Calculated properties

Task: estimate the r2SCAN+rVV10 result for polar orthorhombic (Pca21) ZrO2 with Mg on 3.12% of the cation sites, compensating vacancies on 1.56% of the O sites and uncompensated vacancies on 3.12% of the O sites (stress-free, one quasi-random Zr31MgO61 cell, single domain, axis 1 the long one and 3 along the polarization as counted from fluorite) (remark: functionals disagree widely).
Answer: piezoelectric tensor component e33 at fixed internal coordinates 0.61 C m⁻² and internal-strain term of e33 -2.15 C m⁻²

Task: estimate the r2SCAN result for Ge dangling bond with two Ge and one O back bonds near the Ge(001)/HfO2 interface (0.4 Å into the Ge from interface 2, the lower (001) face of Ge against HfO2, total charge -1, reaction: Ge-H + H in a bond of the channel → bare Ge + H2) (remark: one path at one site in one model; the bonds that change differ from those named; may include a change elsewhere in the stack; an end point may not be fully relaxed; the path dips below its start; the reactants have a lower arrangement; not checked against measurements).
Answer: energy of the initial state relative to the neutral dangling bond alone, H2 in the gas and an electron at the conduction edge of Ge 0.72 eV

Task: estimate the HSE06 (relaxed in HSE06) result for low-density amorphous InGaZnO4 (mass density 4.75 g/cm³) containing an O_i defect (at a site where it rests at charge 0 as a peroxide ion, with O bonded to Zn at 1.96 Å, Ga at 2.13 Å, and O bonded to Zn at 2.02 Å, In at 2.16 Å) (remark: a learned potential made the glass; not checked against measurements, and a related check on crystals missed; one site in one model; a lower form of another sort isn't counted).
Answer: (2-/-) double acceptor level below the conduction band 1.62 eV and (2-/-) double acceptor level above the valence band 1.10 eV

Q: What does r2SCAN give for an O atom (bonded to 1 Ga and 3 Zn; 3.47 Å from the defect) at an O vacancy holding one H (charge +1; as H on metal; the missing O was bonded to 1 Ga and 3 Zn; nearest metals Zn at 2.0 Å, Zn at 2.0 Å, Ga at 2.1 Å, Zn at 2.1 Å and Ga at 3.2 Å) in amorphous Ga-Zn oxide (Ga:Zn = 1:1) (remark: not checked against measurements; a learned potential made the glass; without the cell's charged background, about 0.2 eV higher per unit of positive charge; with the core hole its sign may differ)?
A: The O 1s XPS binding energy shift (initial-state approximation) referenced to the mean of all O sites in the defect-free film is -0.52 eV and the O 1s binding energy shift without final-state effects, relative to the same atom in the absence of the defect is -0.19 eV.

Task: estimate the HSE06 result for monoclinic P21/c Hf0.75Zr0.25O2 with 6.25% cation-site Al doping and 1.56% of O sites vacant for charge compensation (stress-free, one quasi-random Hf23Zr7Al2O63 cell) (remark: not checked against measurements).
Answer: theoretical band gap (counting any defect levels) 5.59 eV

Task: estimate the optB88-vdW//rev-vdW-DF2 result for SiH3Cl/Mo3Si(110) (Si-terminated, Si precoverage 8.9 nm⁻²) (1.35 nm² cell) (remark: the same calculation in rev-vdW-DF2 missed its lab check on clean surfaces).
Answer: surface binding energy of the adsorbate, Eb (negative if bound) -0.48 eV

Q: What does DD-RSH-CAM give for Li on Mo's site in 2H-MoTe2 (space group P63/mmc)?
A: The nearest-neighbor Li-Te distance (charge state -3) is 2.74 Å and the magnitude of the Li displacement from its lattice site for defect charge -3 is 0.13 Å.

Task: estimate the r2SCAN+rVV10 result for a reconstructed α-cristobalite SiO2(101) with NH2, after replacing 4.9 NH2 per nm² by F (1.63 nm² cell) (remark: a rebuilt layer, which a real surface needn't reach; from a provisional projection; the surface is metastable, as it has a lower form).
Answer: mean F-Si ICOHP for added fluorine bonded to 1 Si -9.20 eV and avg. F-Si bond order from ICOBI, added F on 1 Si 0.69

Q: What does r2SCAN give for an As(Ga)3 dangling-bond defect near the GaAs(110)/HfO2 interface (1.2 Å into the GaAs from interface 2, the lower (110) face of GaAs against HfO2, total charge 0, reaction: As• + H2 → As-H + H) (remark: one path at one site in one model; not checked against measurements)?
A: The reaction energy ΔEr with non-interacting reactants and non-interacting products is 1.67 eV.

Q: What does rev-vdW-DF2 give for Me-amd adsorbed on Ru(10-15) precovered with 23.6 B per nm² (1.35 nm² cell, Me-amd: N,N'-dimethylacetamidinate) (remark: this method missed its lab check on clean surfaces; the surface itself rearranges; the layer rearranges into a higher form than its reference, and a lower one may exist; the search may have missed a lower arrangement of the layer)?
A: The formation energy w.r.t. CH4(g) + NH3(g) + H2(g) is 1.11 eV and the coverage-induced change in adsorption energy from the clean surface (positive if weaker) is -0.81 eV.

Task: estimate the LAK on r2SCAN geometries result for a Zn atom (bonded to 4 O; 2.71 Å from the defect) at an O vacancy (charge +2; the missing O was bonded to 1 Ga and 2 Zn; nearest metals Zn at 1.8 Å, Ga at 2.4 Å, Zn at 2.5 Å, Zn at 2.7 Å and Ga at 2.8 Å) in amorphous In-Ga-Zn oxide (In:Ga:Zn = 1:3:6) (remark: such values missed their lab check; a learned potential made the glass; includes a lasting rearrangement of the glass).
Answer: ⁶⁷Zn quadrupole coupling C_Q (eQV_zz/h) 38.8 MHz

Task: estimate the HSE06 result for oxygen vacancy with incorporated nitrogen near the interface between amorphous HfO2 and the amorphous In3GaZn2O8 beneath it (6.4 Å into the amorphous In3GaZn2O8 from interface 1) (remark: one site in one model; the glass itself may hold the carrier; the defect moves or rebonds away from this site; includes a wider rearrangement of the stack; its depth differs with its charge; this method missed its lab check).
Answer: ε(+4/+2) − E_VBM, a-In3GaZn2O8 1.34 eV